Computed values

Compound; Symmetry; System; experimental value; Functional; Remark; Result
AgS2; Pa-3; (001) surface, 9.2 Å film; -; LDA; doubtful: it includes the strain energy of another functional's geometry; surface energy 0.47 J m⁻²
yttrium indium tin bromide YInSnBr6; P312; -; -; PET-OMAD-S (machine-learned potential); -; lowest optical phonon frequency at Γ (imaginary shown as negative) 11.16 cm⁻¹
hafnium nickel arsenide Hf2Ni9As; P4/mmm; phosphorus dopant on an arsenic site, 1/4 substitution; -; r2SCAN+SOC; doubtful: it includes the strain energy of another functional's geometry; ΔE_sub -0.34 eV
ZrTaN3; Pnma; (100) surface, 11.4 Å film; -; EV93; -; IP 4.89 eV
NiAs-type BaO; P63/mmc; titanium dopant on a barium site, 1/18 substitution; -; PET-MAD-S 1.6 (machine-learned potential); -; ΔE_sub 1.43 eV
strontium rhodium boride SrRh2B2; Fddd; (010) surface plane, 4.7 Å slab; -; r²SCAN; -; surface energy 1.50 J m⁻²
gadolinium tantalum niobium oxide Gd2TaNbO8; P2; -; -; PBEsol+SOC; -; "largest local magnetic moment (spin contribution) 6.742 μB; largest absolute orbital contribution to an atom's magnetic moment 0.015 μB"
Y5P4S; -; film with its surfaces parallel to the (100) planes, around 9 Å thick, {310} surface in the parent cubic setting, substitutional In on the outermost Y sites; -; PBEsol; -; density of electronic states g(E) within roughly 0.2 eV on either side of the Fermi level 0.225 states/eV per atom
NaLiFe2P2; P4mm; -; -; PBEsol; -; density of electronic states g(E) within roughly 0.4 eV on either side of the Fermi level 0.536 states/eV per atom
strontium platinum oxide SrPtO3; R-3; -; -; SevenNet-0 (machine-learned potential); -; E_form -1.51 eV per atom
copper zinc tin sulfide Cu2ZnSnS4; I-42m; -; -; BLYP; -; theoretical ε(lowest unoccupied) − ε(highest occupied) 0.271 eV
SnPtGe; F-43m; neutral Sn vacancy, 24-atom cell, from the pure elements; -; PET-OMat-S (machine-learned potential); -; energy of formation 1.18 eV
tantalum sulfide TaS4; C2/c; antimony dopant on a sulfur site (site 4 of 4), Sb doping level: 6.25%; -; r2SCAN+D3(BJ); doubtful; lattice constant a 13.14 Å
indium selenide In3Se4; C2/m; (110) surface plane, 7.6 Å slab; -; PBEsol; -; density of electronic states g(E) within roughly 0.2 eV on either side of the Fermi level 0.323 states/eV per atom
CoNi; R-3m; Cu substituting for Co, 5.56% Cu; -; r²SCAN; -; "lattice constant a 2.464 Å; lattice constant c 24.25 Å; average distance from the impurity site to the 12 nearest atoms 2.484 Å; ΔV/V (per-atom volumes) 0.128 %"
Nb3Ni intermetallic; Pm-3n; iron dopant on a nickel site, 1/8 substitution; -; HSE06; -; ΔE_sub 1.45 eV
TaPt3S4Se4; P3m1; Br substituting for S (site 4 of 4), 1 in 12; -; r2SCAN+D3(BJ); -; ΔE_sub -0.05 eV
Hf4GeSi; P4/mcc; titanium dopant on a hafnium site, 1/16 substitution; -; HSE06; -; ΔE_sub 0.33 eV
calcium tin oxide CaSnO3; R-3; potassium dopant on a calcium site, 1/6 substitution; -; r2SCAN+D3(BJ); -; "net spin magnetization integrated over the cell 1 μB; largest local magnetic moment (spin contribution) 0.214 μB"
Sc2Cu2Zn3 intermetallic; C2/m; (100) surface plane, 12.5 Å slab; -; HSE12s; -; density of electronic states g(E) within roughly 0.2 eV on either side of the Fermi level 0.537 states/eV per atom
VAl12 intermetallic; Im-3; gallium dopant on an aluminum site, 1/24 substitution; -; r2SCAN-L; doubtful: it includes the strain energy of another functional's geometry; ΔE_sub 0.11 eV
Sn5Ge4Si7; Pm; -; -; PBEsol; -; K_0 63 GPa
rock-salt PbTe; Fm-3m; tin dopant on a lead site, 1/16 substitution; undoped PbTe (cubic, Fm-3m): band gap 0.31 eV (298 K); mBJ; -; "theoretical largest spacing between adjacent energy levels near the Fermi level 0.962 eV; theoretical ε(lowest unoccupied) − ε(highest occupied) 0.962 eV"
LiF2H(10-10); R-3m; 5.2 Å slab; -; PBEsol; -; theoretical lowest direct band-gap energy E_dir 6.192 eV